DFT results

When trigonal Lu2PI2 in P-3m1 is calculated with phonons alone in PBEsol, at 300 K, the electron mean free path λ (300 K) is 11.5 nm.
We ran phonons alone in PBEsol, at 300 K on CaCeSi4 in P6/mmm and found that its electron mean free path λ (300 K) is 5.7 nm.
We ran phonons alone in PBEsol, at 300 K on orthorhombic La2Ni2I in Ama2 and found that its electron mean free path λ (300 K) is 3.1 nm.
When hexagonal Ac2Ni2Br in P-6m2 is calculated with phonons alone in PBEsol, at 300 K, the electron mean free path λ (300 K) is 3.3 nm.
We ran phonons alone in PBEsol, at 300 K on Zr2TlN in P63/mmc and found that its electron mean free path λ (300 K) is 7.5 nm.
When LaMg2 in P63/mmc is calculated with phonons alone in PBEsol, at 300 K, the electron mean free path λ (300 K) is 1.5 nm.
We ran phonons alone in PBEsol, at 300 K on rhombohedral Pt2TeSe in R3m and found that its electron mean free path λ (300 K) is 7.4 nm.
When tetragonal Pd4AgInSi in P4/mmm is calculated with phonons alone in PBEsol, at 300 K, the electron mean free path λ (300 K) is 25.6 nm.
We ran phonons alone in PBEsol, at 300 K on tetragonal BaMg2PbSn in P4/nmm and found that its electron mean free path λ (300 K) is 14.0 nm.
We ran phonons alone in PBEsol, at 300 K on tetragonal Th2NiC2 in I4/mmm and found that its electron mean free path λ (300 K) is 12.7 nm.
When tetragonal SrRu2Ge2 in I4/mmm is calculated with phonons alone in PBEsol, at 300 K, the electron mean free path λ (300 K) is 10.0 nm.
When orthorhombic Pd3In in Pmma is calculated with phonons alone in PBEsol, at 300 K, the electron mean free path λ (300 K) is 18.8 nm.
When La3V2N6 in I4/mmm is calculated with phonons alone in r²SCAN, at 300 K, the electron mean free path λ (300 K) is 4.8 nm.
We ran phonons alone in PBEsol, at 300 K on LiRh2Al in Fm-3m and found that its electron mean free path λ (300 K) is 10.3 nm.
When trigonal Rh2IrZnAl2 in P-3m1 is calculated with phonons alone in PBEsol, at 300 K, the electron mean free path λ (300 K) is 55.1 nm.
When Hf2PTe in P63/mmc is calculated with phonons alone in r²SCAN, at 300 K, the electron mean free path λ (300 K) is 6.9 nm.